DFT results

Calculations on monoclinic Nd₄Zn₁₂PbSnGe₄ in Pm with DFT-r2SCAN yield a G-modulus of 43 GPa and a tensile modulus of 109 GPa.

Calculations on Sb2SeS2 in Pnma with r2SCAN+rVV10 yield a G-modulus of 17 GPa and a tensile modulus of 43 GPa.

With DFT-HSE06, we obtain for trigonal CaLa₂Ga₄As₄O₂ in P3̄m1 an atomic volume of 22 Å³/atom.

With r2SCAN+rVV10, we obtain for monoclinic P₂S₃ in P2₁ a theoretical energy gap of 2.1 eV.

With r2SCAN+rVV10, we obtain for monoclinic NaInCl₂ in Cm a calculated density of 3.28 g/cm^3, an E_hull (compound itself excluded from the hull) of 57 meV/atom and a cohesive energy (E_coh) of 3.12 eV/atom.

With r2SCAN+rVV10, with HSE06's ε∞, we obtain for trigonal Mn₆Sb₂S₉ in P3̄1m a max. Gamma-point phonon frequency (incl. LO/TO splitting) of 307 1/cm and a greatest of the three principal refractive indices of 3.14.

With r2SCANh, we obtain for monoclinic K₂AgAuS₂ in P2₁/c a theoretical E_g^dir of 3.07 eV, a theoretical E_g^SOC of 2.91 eV, a calculated density of 3.94 g/cm^3 and an E_hull (compound itself excluded from the hull) of -4 meV/atom.

Calculations on monoclinic NiTh₂Te₆ in Pm with DFT-r2SCAN yield a signed spin polarisation of the current (majority +, minority −) of 0.00 %, an ω_p,min over all directions of 0.22 eV, a ħω_p (largest principal component) of 3.27 eV, a bulk resistivity times mean free path, ρ_0λ of 69.4 10⁻¹⁶ Ω m², a ρλ along the best axis of 31.4 10⁻¹⁶ Ω m² and a √⟨v_F²⟩ of 4.66 10⁵ m/s.